Computed values

| formula | symmetry | system | method | remark | result |
|---|---|---|---|---|---|
| marcasite-type RuN₂ | - | point defect W_Ru, sublattice concentration 1/8 | r²SCAN+rVV10 | - | electronic density of states near the Fermi level (within about 0.4 eV) 0.343 states/eV per atom |
| Mg₃ZnGa₄ | P1̄ | neutral point defect Oᵢ, simulation box of 32 atoms | BEEF-vdW | - | electronic density of states near the Fermi level (within about 0.4 eV) 0.338 states/eV per atom |
| Cu₆InO₈ | Fm3̄m | - | DFT (LDA) | - | electronic density of states near the Fermi level (within about 0.4 eV) 0.441 states/eV per atom |
| Sr₃CaFe₄O₁₂ | Amm2 | neutral point defect V_Sr (site 1 of 3), simulation box of 40 atoms | DFT-PBEsol | - | electronic density of states near the Fermi level (within about 0.4 eV) 0.295 states/eV per atom; spin polarisation near the Fermi level -20.86 %; largest atomic spin magnetic moment 2.531 Bohr magnetons |
| CoPt3 | I4/mmm | Ir substituting for Co, 1 in 8 | DFT (r2SCAN) | - | electronic density of states near the Fermi level (within about 0.4 eV) 1.008 states/eV per atom; spin polarisation near the Fermi level -19.26 %; total magnetic moment per cell 22.83 Bohr magnetons; largest atomic spin magnetic moment 2.242 Bohr magnetons |
| TiAu₂Ga | P4/mmm | - | TM | - | electronic density of states near the Fermi level (within about 0.4 eV) 0.611 states/eV per atom; spin polarisation near the Fermi level 6.87 %; largest atomic spin magnetic moment 0.663 Bohr magnetons |
| Mg₆CoSn₂ | P6̄2m | - | r²SCAN+rVV10 | - | electronic density of states near the Fermi level (within about 0.4 eV) 0.414 states/eV per atom |
| La₈As₃P₃N | R3̄m | - | OFR2 | - | electronic density of states near the Fermi level (within about 0.4 eV) 0.561 states/eV per atom |
| CsNi2F6 | I41/amd | neutral Cs vacancy, 36-atom cell | hybrid DFT (HSE06) | doubtful: the cells may be in different spin or electronic states, so their differences needn't come from the stated change | electronic density of states near the Fermi level (within about 0.4 eV) 0.060 states/eV per atom; largest atomic spin magnetic moment 1.556 Bohr magnetons |
| Ba₂CaAu₃Sn₄ | P4̄m2 | neutral point defect Oᵢ, simulation box of 30 atoms | hybrid DFT (HSE06) | - | electronic density of states near the Fermi level (within about 0.4 eV) 0.372 states/eV per atom |
| Mg₆GaSn | P4/mmm | - | hybrid DFT (HSE06) | - | electronic density of states near the Fermi level (within about 0.4 eV) 0.302 states/eV per atom |
| Y₃Pt₈Cu | Cm | neutral point defect Y_Pt (site 1 of 4), simulation box of 36 atoms | DFT (r2SCAN) | - | electronic density of states near the Fermi level (within about 0.4 eV) 0.488 states/eV per atom |